DFT results

formula, symmetry, theory, result
LiTl4F5, I4/m, r2SCAN meta-GGA, ⟨q_Bader⟩(Li) 0.92 e; ⟨q_Bader⟩(Tl) 0.80 e; ⟨q_Bader⟩(F) -0.82 e
β-PbTeO3, -, HSE06 hybrid DFT, calculated E_g 3.82 eV
GaMoO3, C2/c, r2SCAN+U, E(VB) − E(VB−1) in the spin channel of the valence-band maximum 0.00 eV
Co2Ta4Se13, C2/m, r2SCAN+rVV10, Bader volume averaged over Co sites 11.1 Å^3; Bader volume averaged over Ta sites 13.1 Å^3; Bader volume averaged over Se sites 26.2 Å^3